S3Ta2 (No. 11)
functional: r2SCAN+rVV10
bulk modulus B: 106 GPa

CrB-type HfAl (Cmcm)
functional: DFT-r2SCAN
cell volume per atom: 19 A^3/atom